Simulation summary

Formula; Case; Functional; Remark; Base-10 logarithm of the uptake rate on Ru(0001) relative to SiOCH at 150 °C; Base-10 logarithm of the uptake rate on Ru(0001) relative to SiOCH at 250 °C
pristine Ru(0001) against a methylated amorphous SiO2 model of SiOCH bearing 2.8 Si-CH3 and 1.4 OH groups per nm²; "initial uptake of bis(cyclopentadienyl)ruthenium after the inhibitor butylphosphonic acid (100 Pa; a full layer wherever it stays), at 10 Pa precursor"; transition-state theory on optB88-vdW//r2SCAN+rVV10 (no better than guessing on published processes); "r2SCAN+rVV10 missed its lab check on sticking probabilities; first steps on ideal surfaces, not a film's selectivity; one patch of a glass that a learned potential made; the slab may have a lower form; this approach missed its lab check on selectivity; uptake on Ru(0001) is rough"; -38.0; -30.8